Calculated properties

DFT-PBEsol run on pilsenite (Bi4Te3), (11-20) slab, film thickness 11.1 Å finished: surface energy = 0.51 J/m²
DFT-PBE run on Pb3SeTe2 (001) (#71), film thickness 13.4 Å (remark: doubtful: it includes the strain energy of another functional's geometry) finished: surface energy = 0.29 J/m²
DFT-PBE run on WRuO4 (Cmmm), (010) surface, 3.4 Å film (remark: doubtful: it includes the strain energy of another functional's geometry) finished: surface energy = 0.70 J/m²
DFT-PBE run on simple cubic Ge (111), film thickness 7.7 Å (remark: doubtful: it includes the strain energy of another functional's geometry) finished: surface energy = 0.60 J/m²; vs observed: Ge (Fd-3m): surface energy = 1.06 J/m² ((111) face, near liquid nitrogen temperature)
DFT-PBEsol run on WMoSi4 (100) (#12), film thickness 3.9 Å finished: surface energy = 2.65 J/m²
DFT-PBE run on SiC (11-20) (#156), film thickness 6.2 Å (remark: doubtful: it includes the strain energy of another functional's geometry) finished: surface energy = 2.52 J/m²; vs observed: SiC (hexagonal, P63mc): mean surface energy = 3 J/m²
WC run on LiCuClBr (11-20) (#156), film thickness 5.8 Å (remark: doubtful: it includes the strain energy of another functional's geometry) finished: surface energy = 0.13 J/m²
DFT-PBEsol run on Ag2CoSn (110) (#216), film thickness 9.0 Å finished: surface energy = 0.99 J/m²
MACE-MPA-0 (machine-learned potential) run on pseudobrookite MgTi2O5 (001), film thickness 5.0 Å finished: surface energy = 1.17 J/m²
revPBE+D3 run on SrCaPBr (P4/mmm), (110) surface, 12.3 Å film (remark: doubtful: it includes the strain energy of another functional's geometry) finished: surface energy = 0.44 J/m²
DFT-PBEsol run on TaW2Mo3 (010) (#35), film thickness 9.0 Å finished: surface energy = 3.18 J/m²
optB88-vdW run on Hf2ZrCN2 (10-10) (#164), film thickness 11.3 Å (remark: doubtful: it includes the strain energy of another functional's geometry) finished: surface energy = 3.06 J/m²
Tersoff (force field) run on C2Si (11-20) (#156), film thickness 4.4 Å finished: surface energy = 1.53 J/m²
PBE+rVV10L run on CoCu (R-3m), (11-20) surface, 5.0 Å film (remark: doubtful: it includes the strain energy of another functional's geometry) finished: surface energy = 2.27 J/m²
PW91 run on rhombohedral Sb (10-11) (#166), film thickness 10.8 Å finished: surface energy = 0.32 J/m²
DFT-PBE run on cementite-type Pd3P (010), film thickness 11.1 Å (remark: doubtful: it includes the strain energy of another functional's geometry) finished: surface energy = 1.14 J/m²
DFT-r2SCAN run on HfTa2NbC4 (010) (#12), film thickness 7.9 Å finished: surface energy = 3.52 J/m²
DFT-PBEsol run on AlB2-type MoB2 (10-11), film thickness 8.2 Å finished: surface energy = 1.37 J/m²
DFT-PBE run on cubic Ti2C (001), film thickness 8.6 Å finished: surface energy = 1.93 J/m²
DFT-PBEsol run on Pb4GeSeTe4 (11-20) (#160), film thickness 8.8 Å finished: surface energy = 0.30 J/m²
DFT-PBEsol run on In2GaAs3 (I-4m2), (100) surface, 6.3 Å film finished: surface energy = 0.62 J/m²
DFT-PBEsol run on Ti3CN2 (P-3m1), (10-10) surface, 5.2 Å film (remark: doubtful: it includes the strain energy of another functional's geometry) finished: surface energy = 3.46 J/m²
PET-MAD-S 1.6 (machine-learned potential) run on AlInO3 (11-20) (#161), film thickness 10.4 Å finished: surface energy = 1.53 J/m²
DFT-PBEsol run on YAuZn4 (11-20) (#191), film thickness 6.6 Å (remark: doubtful: it includes the strain energy of another functional's geometry) finished: surface energy = 1.67 J/m²
MACE-MPA-0 (machine-learned potential) run on Sr2HfZrO6 (100) (#87), film thickness 8.6 Å finished: surface energy = 1.13 J/m²
SevenNet-0 (machine-learned potential) run on RuNi (C2/m), (100) surface, 16.7 Å film finished: surface energy = 2.15 J/m²
DFT-PBE run on TiSi (010) (#65), film thickness 10.3 Å (remark: doubtful: it includes the strain energy of another functional's geometry) finished: surface energy = 1.12 J/m²
DFT-PBE run on hcp Ru (0001), film thickness 8.5 Å finished: surface energy = 2.63 J/m²
DFT-r2SCAN run on Pb2SSe (11-20) (#166), film thickness 8.5 Å (remark: doubtful: it includes the strain energy of another functional's geometry) finished: surface energy = 0.32 J/m²
PET-MAD-S 1.6 (machine-learned potential) run on AgTlSe (010) (#62), film thickness 9.2 Å finished: surface energy = 0.30 J/m²
PET-MAD-S 1.6 (machine-learned potential) run on wurtzite ZnO (10-10) (#186), film thickness 8.5 Å finished: surface energy = 1.09 J/m²
DFT-r2SCAN run on fcc ScH2 (110), film thickness 8.4 Å finished: surface energy = 1.36 J/m²